With DFT (r2SCAN), we obtain for the 96 O atoms in amorphous oxide with a metal composition of In:Ga:Zn = 1:3:2 (melt-quench model no. 6, without defects) (remark: not checked against measurements; a learned potential made the glass) an initial-state O 1s BE shift vs. the overall O mean, averaged over the 21 atoms with 2 Ga and 1 Zn nearest neighbors of 0.04 eV, an initial-state O 1s BE shift vs. the overall O mean, averaged over the 7 atoms with 2 Ga and 2 Zn nearest neighbors of 0.45 eV, a site-averaged O 1s binding energy shift ΔEB neglecting final-state effects for the 8 atoms with a first coordination shell of 3 Ga, relative to the overall O average of 0.04 eV, an initial-state O 1s BE shift vs. the overall O mean, averaged over the 4 atoms with 1 Ga and 2 Zn nearest neighbors of -0.27 eV, an initial-state O 1s BE shift vs. the overall O mean, averaged over the 4 atoms with 1 Ga and 3 Zn nearest neighbors of -0.12 eV and an initial-state O 1s BE shift vs. the overall O mean, averaged over the 3 atoms with 2 In and 2 Ga nearest neighbors of 0.25 eV.

Calculations on the 102 O atoms in amorphous oxide with a metal composition of In:Ga:Zn = 3:2:1 (melt-quench model no. 3, without defects) with DFT (r2SCAN) (remark: not checked against measurements; a learned potential made the glass) yield an initial-state O 1s BE shift vs. the overall O mean, averaged over the 5 atoms with 3 In and 1 Zn nearest neighbors of -0.13 eV, a site-averaged O 1s binding energy shift ΔEB neglecting final-state effects for the 6 atoms with a first coordination shell of 4 In, relative to the overall O average of -0.07 eV, an initial-state O 1s BE shift vs. the overall O mean, averaged over the 9 atoms with 1 In and 2 Ga nearest neighbors of -0.03 eV, an average O 1s binding energy of the 3 atoms bound to 1 In, 2 Ga and 1 Zn relative to that of all O atoms (initial-state approximation) of 0.16 eV, an average O 1s binding energy of the 6 atoms bound to 1 In, 1 Ga and 1 Zn relative to that of all O atoms (initial-state approximation) of 0.04 eV and an average O 1s binding energy of the 4 atoms bound to 1 In, 1 Ga and 2 Zn relative to that of all O atoms (initial-state approximation) of 0.03 eV.

With DFT (r2SCAN), we obtain for the 10 non-hydroxyl O atoms (those within 4 Å of the defect) at interstitial H (charge -1; as a hydroxyl; nearest metals In at 2.3 Å, In at 2.5 Å, Zn at 2.5 Å, Zn at 2.6 Å and Zn at 2.7 Å) in amorphous oxide with a metal composition of In:Ga:Zn = 2:1:3 (remark: not checked against measurements; a learned potential made the glass; metals trap two of the electrons, and in HSE06 such forms are almost never as stable as charge +1; without the cell's charged background, about 0.2 eV higher per unit of positive charge) an initial-state ⟨EB(defect) − EB(no defect)⟩ for the O 1s level of the same atoms of -0.22 eV.

Calculations on the 12 O atoms (those within 4 Å of the defect) at interstitial H (charge -1; as H on metal; nearest metals Ga at 1.6 Å, Zn at 1.9 Å, Ga at 3.0 Å, Ga at 3.2 Å and Ga at 3.2 Å) in a-Ga-Zn-O (cation ratio Ga:Zn = 5:1) with DFT (r2SCAN) (remark: not checked against measurements; a learned potential made the glass; usually not the lowest form at this charge; without the cell's charged background, about 0.2 eV higher per unit of positive charge) yield an initial-state ⟨EB(defect) − EB(no defect)⟩ for the O 1s level of the same atoms of -0.06 eV.

With DFT (r2SCAN), we obtain for the 12 non-hydroxyl O atoms (those within 4 Å of the defect) at interstitial H (charge -1; as a hydroxyl; nearest metals In at 2.4 Å, Ga at 2.5 Å, In at 2.8 Å, In at 2.8 Å and In at 3.2 Å) in amorphous In-Ga-Zn oxide (In:Ga:Zn = 2:1:1) (remark: not checked against measurements; a learned potential made the glass; it may ionize in a larger cell; metals trap two of the electrons, and in HSE06 such forms are almost never as stable as charge +1; includes a lasting rearrangement of the glass; without the cell's charged background, about 0.2 eV higher per unit of positive charge) an initial-state ⟨EB(defect) − EB(no defect)⟩ for the O 1s level of the same atoms of -0.04 eV.

Calculations on the 11 O atoms (those within 4 Å of the defect) at interstitial H (charge -1; as H on metal; nearest metals Ga at 1.7 Å, Ga at 1.8 Å, Ga at 2.7 Å, Ga at 3.2 Å and Ga at 3.2 Å) in a-In-Ga-O (cation ratio In:Ga = 1:5) with DFT (r2SCAN) (remark: not checked against measurements; a learned potential made the glass; usually not the lowest form at this charge; without the cell's charged background, about 0.2 eV higher per unit of positive charge) yield an initial-state ⟨EB(defect) − EB(no defect)⟩ for the O 1s level of the same atoms of -0.20 eV.

Calculations on the 13 O atoms (those within 4 Å of the defect) at an O vacancy (charge +2; the missing O was bonded to 2 Ga and 1 Zn; nearest metals Ga at 2.0 Å, Ga at 2.3 Å, Ga at 2.6 Å, Zn at 2.7 Å and In at 3.4 Å) in amorphous oxide with a metal composition of In:Ga:Zn = 1:4:1 with DFT (r2SCAN) (remark: not checked against measurements; a learned potential made the glass; includes a lasting rearrangement of the glass; without the cell's charged background, about 0.2 eV higher per unit of positive charge) yield an initial-state ⟨EB(defect) − EB(no defect)⟩ for the O 1s level of the same atoms of 0.27 eV.

Calculations on the 11 O atoms (those within 4 Å of the defect) at interstitial H (charge -1; as H on metal; nearest metals Zn at 1.6 Å, Zn at 1.8 Å, Zn at 3.0 Å, Zn at 3.0 Å and Zn at 3.2 Å) in a-Ga-Zn-O (cation ratio Ga:Zn = 1:5) with DFT (r2SCAN) (remark: not checked against measurements; a learned potential made the glass; usually not the lowest form at this charge; without the cell's charged background, about 0.2 eV higher per unit of positive charge) yield an initial-state ⟨EB(defect) − EB(no defect)⟩ for the O 1s level of the same atoms of -0.20 eV.

Calculations on the 12 O atoms (those within 4 Å of the defect) at interstitial H (charge -1; as H on metal; nearest metals In at 1.8 Å, In at 2.0 Å, Ga at 2.4 Å, Ga at 3.3 Å and Ga at 3.6 Å) in a-In-Ga-O (cation ratio In:Ga = 2:1) with DFT (r2SCAN) (remark: not checked against measurements; a learned potential made the glass; usually not the lowest form at this charge; without the cell's charged background, about 0.2 eV higher per unit of positive charge) yield an initial-state ⟨EB(defect) − EB(no defect)⟩ for the O 1s level of the same atoms of -0.05 eV.

Calculations on the 12 O atoms (those within 4 Å of the defect) at an O vacancy (charge 0; the missing O was bonded to 1 In and 3 Zn; nearest metals Zn at 1.7 Å, Zn at 1.7 Å, Zn at 1.7 Å, In at 2.5 Å and In at 3.4 Å) in amorphous In-Zn oxide (In:Zn = 1:5) with DFT (r2SCAN) (remark: not checked against measurements; a learned potential made the glass) yield an initial-state ⟨EB(defect) − EB(no defect)⟩ for the O 1s level of the same atoms of 0.05 eV.

With DFT (r2SCAN), we obtain for the 13 O atoms (those within 4 Å of the defect) at interstitial H (charge -1; as H on metal; nearest metals Ga at 1.7 Å, In at 1.9 Å, In at 2.4 Å, Ga at 2.9 Å and Ga at 3.4 Å) in amorphous In-Ga oxide (In:Ga = 1:2) (remark: not checked against measurements; a learned potential made the glass; usually not the lowest form at this charge; without the cell's charged background, about 0.2 eV higher per unit of positive charge) an initial-state ⟨EB(defect) − EB(no defect)⟩ for the O 1s level of the same atoms of -0.25 eV.

Calculations on the 12 O atoms (those within 4 Å of the defect) at an O vacancy (charge +2; the missing O was bonded to 1 Ga and 2 Zn; nearest metals Zn at 1.7 Å, Ga at 2.6 Å, Zn at 3.1 Å, Zn at 3.2 Å and Ga at 3.3 Å) in a-Ga-Zn-O (cation ratio Ga:Zn = 1:2) with DFT (r2SCAN) (remark: not checked against measurements; a learned potential made the glass; without the cell's charged background, about 0.2 eV higher per unit of positive charge) yield an initial-state ⟨EB(defect) − EB(no defect)⟩ for the O 1s level of the same atoms of -0.01 eV.

With DFT (r2SCAN), we obtain for the 96 O atoms in amorphous In-Zn oxide (In:Zn = 2:1) (defect-free, quenched sample 6) (remark: not checked against measurements; a learned potential made the glass) an initial-state O 1s BE shift vs. the overall O mean, averaged over the 10 atoms with 2 In and 1 Zn nearest neighbors of -0.28 eV, an initial-state O 1s BE shift vs. the overall O mean, averaged over the 14 atoms with 2 In and 2 Zn nearest neighbors of 0.01 eV, a site-averaged O 1s binding energy shift ΔEB neglecting final-state effects for the 9 atoms with a first coordination shell of 3 In, relative to the overall O average of -0.24 eV, an initial-state O 1s BE shift vs. the overall O mean, averaged over the 35 atoms with 3 In and 1 Zn nearest neighbors of 0.10 eV, a site-averaged O 1s binding energy shift ΔEB neglecting final-state effects for the 19 atoms with a first coordination shell of 4 In, relative to the overall O average of 0.12 eV and an initial-state O 1s BE shift vs. the overall O mean, averaged over the 6 atoms with 1 In and 3 Zn nearest neighbors of -0.11 eV.

Calculations on the 12 non-hydroxyl O atoms (those within 4 Å of the defect) at interstitial H (charge +1; as a hydroxyl; nearest metals Ga at 2.5 Å, Ga at 2.5 Å, Zn at 2.9 Å, In at 3.0 Å and In at 3.9 Å) in amorphous In-Ga-Zn oxide (In:Ga:Zn = 1:2:1) with DFT (r2SCAN) (remark: not checked against measurements; a learned potential made the glass; without the cell's charged background, about 0.2 eV higher per unit of positive charge) yield an initial-state ⟨EB(defect) − EB(no defect)⟩ for the O 1s level of the same atoms of 0.15 eV.

Calculations on the 15 non-hydroxyl O atoms (those within 4 Å of the defect) at interstitial H (charge +1; as a hydroxyl; nearest metals In at 2.6 Å, In at 2.6 Å, In at 2.6 Å, In at 2.8 Å and In at 3.2 Å) in a-In-Ga-O (cation ratio In:Ga = 3:1) with DFT (r2SCAN) (remark: not checked against measurements; a learned potential made the glass; includes a lasting rearrangement of the glass; without the cell's charged background, about 0.2 eV higher per unit of positive charge) yield an initial-state ⟨EB(defect) − EB(no defect)⟩ for the O 1s level of the same atoms of 0.06 eV.